Relaxed structures from a DFT study of gaseous Cu(nacnac)(OH2); name: aqua(N,N'-dimethyl-2,4-pentanediiminato)copper

They can include metastable forms and fragments. An ion may have rearranged or come apart. Learned potentials proposed many of the starting structures.

The neutral form of Cu(nacnac)(OH2) (7 C, 1 Cu, 15 H, 2 N and 1 O atoms, singlet), relaxed in ωB97X-D3(BJ):
26
pbc="F F F"
Cu -1.242 0.913 -0.28
C 0.023 -3.022 0.508
C -0.072 -1.53 0.237
N -1.265 -0.988 0.055
C -2.44 -1.841 0.11
C 1.163 -0.833 0.199
C 1.474 0.53 -0.039
C 2.952 0.882 -0.013
N 0.593 1.49 -0.275
C 1.073 2.841 -0.513
H -0.403 -3.601 -0.328
H -0.547 -3.295 1.411
H 1.064 -3.338 0.649
H -2.425 -2.642 -0.651
H -2.572 -2.327 1.095
H -3.338 -1.235 -0.079
H 2.035 -1.463 0.377
H 3.272 1.301 -0.98
H 3.568 0.001 0.202
H 3.161 1.646 0.753
H 1.741 2.91 -1.391
H 1.623 3.258 0.352
H 0.216 3.502 -0.705
O -3.017 2.109 -0.518
H -3.747 1.734 -0.011
H -2.889 2.999 -0.166

The anion of Cu(nacnac)(OH2) (7 C, 1 Cu, 15 H, 2 N and 1 O atoms, charge -1, doublet), relaxed in ωB97X-D3(BJ):
26
pbc="F F F"
Cu 0.264 1.953 0.94
C 2.326 -1.51 -0.611
C 1.29 -0.448 -0.268
N 1.638 0.58 0.47
C 3.007 0.674 0.947
C -0.02 -0.687 -0.778
C -1.211 0.092 -0.684
C -2.424 -0.483 -1.402
N -1.325 1.22 -0.023
C -2.614 1.891 0.01
H 3.175 -1.068 -1.156
H 1.891 -2.305 -1.232
H 2.731 -1.968 0.306
H 3.11 1.598 1.533
H 3.285 -0.172 1.604
H 3.745 0.714 0.122
H -0.115 -1.592 -1.383
H -2.178 -1.426 -1.908
H -2.808 0.226 -2.153
H -3.242 -0.675 -0.689
H -3.398 1.276 0.492
H -2.512 2.817 0.592
H -2.978 2.166 -0.999
O -0.656 -1.255 2.346
H -0.448 -0.329 2.54
H -0.532 -1.288 1.382
